First-principles data

α-gallium oxyhydroxide by HSE06 hybrid DFT => electronic dielectric constant 3.37, refr. index 1.83, birefringence δ 0.007, sub-bandgap reflectance 0.087, electronic polarizability 3.45 Å³ per formula unit; vs observed: refractive index = 1.84 (orthorhombic)
KCu(CO3)F (Pmc2_1, #26) by r2SCAN and HSE06 => electronic dielectric constant 2.63, ionic dielectric constant ε_ion 3.14, refr. index 1.62, birefringence δ 0.152, sub-bandgap reflectance 0.056, electronic polarizability 7.54 Å³ per formula unit
beryllium telluride (BeTe) (F-43m, #216) by HSE06 hybrid DFT => electronic dielectric constant 6.78, refr. index 2.60, birefringence δ 0.000, sub-bandgap reflectance 0.198, electronic polarizability 7.12 Å³ per formula unit; vs observed: electronic permittivity = 7 (zinc blende, 298 K, infrared reflection), refractive index = 2.65 (at 589 nm)
ZnSc2Se4 (Fd-3m, #227) by r2SCAN meta-GGA => electronic dielectric constant 8.01, ionic dielectric constant ε_ion 8.47, refr. index 2.83, birefringence δ 0.000, sub-bandgap reflectance 0.228, electronic polarizability 27.8 Å³ per formula unit
Ba4Ir3TaO12 (R-3m) by r2SCAN meta-GGA => electronic dielectric constant 6.95, ionic dielectric constant ε_ion 16.8, refr. index 2.64, birefringence δ 0.900, sub-bandgap reflectance 0.203, electronic polarizability 43.9 Å³ per formula unit
Ca2TiSn2O8 (C2/m, #12) by r2SCAN meta-GGA => electronic dielectric constant 3.85, ionic dielectric constant ε_ion 12.6, refr. index 1.96, birefringence δ 0.227, sub-bandgap reflectance 0.106, electronic polarizability 20.1 Å³ per formula unit
K3CaHP2O8 (C2/m, #12) by HSE06 hybrid DFT => electronic dielectric constant 2.41, refr. index 1.55, birefringence δ 0.037, sub-bandgap reflectance 0.047, electronic polarizability 15.9 Å³ per formula unit; vs observed: K3CaHP2O8 (phase not stated): refractive index = 1.538 (at 589 nm, least principal value)
Sr2Bi2O5 (P21/c) by r2SCAN meta-GGA => electronic dielectric constant 4.69, ionic dielectric constant ε_ion 21.6, refr. index 2.17, birefringence δ 0.267, sub-bandgap reflectance 0.136, electronic polarizability 20.3 Å³ per formula unit
Ba2La2ZnW2O12 (R-3, #148) by r2SCAN meta-GGA => electronic dielectric constant 4.59, ionic dielectric constant ε_ion 22.1, refr. index 2.14, birefringence δ 0.117, sub-bandgap reflectance 0.132, electronic polarizability 33.5 Å³ per formula unit
CaInAlS4 (Cmcm) by HSE06 hybrid DFT => electronic dielectric constant 4.53, refr. index 2.13, birefringence δ 0.134, sub-bandgap reflectance 0.130, electronic polarizability 21.9 Å³ per formula unit
YSc3O6 (P2_1/m, #11) by r2SCAN meta-GGA => electronic dielectric constant 4.51, ionic dielectric constant ε_ion 15.3, refr. index 2.12, birefringence δ 0.082, sub-bandgap reflectance 0.130, electronic polarizability 14.8 Å³ per formula unit
strontium metatantalate (SrTa2O6) (Pnma, #62) by HSE06 hybrid DFT => electronic dielectric constant 4.19, refr. index 2.05, birefringence δ 0.162, sub-bandgap reflectance 0.118, electronic polarizability 14.6 Å³ per formula unit
Ag2GaBO4 (I-4, #82) by r2SCAN meta-GGA => electronic dielectric constant 4.51, ionic dielectric constant ε_ion 6.57, refr. index 2.12, birefringence δ 0.035, sub-bandgap reflectance 0.129, electronic polarizability 11.6 Å³ per formula unit
AgRuF7 (P2_1/c, #14) by r2SCAN+rVV10 and HSE06 => electronic dielectric constant 3.24, ionic dielectric constant ε_ion 2.90, refr. index 1.80, birefringence δ 0.306, sub-bandgap reflectance 0.081, electronic polarizability 12.5 Å³ per formula unit
Fe3Sb4O6F6 (R3m, #160) by r2SCAN+U and HSE06 (remark: has imaginary modes) => electronic dielectric constant 3.29, refr. index 1.81, birefringence δ 0.003, sub-bandgap reflectance 0.084, electronic polarizability 29.5 Å³ per formula unit, largest ωLO among the polar modes 780 cm⁻¹
SrLa5F17 (P1) by r2SCAN meta-GGA => electronic dielectric constant 2.63, ionic dielectric constant ε_ion 11.4, refr. index 1.62, birefringence δ 0.009, sub-bandgap reflectance 0.056, electronic polarizability 27.7 Å³ per formula unit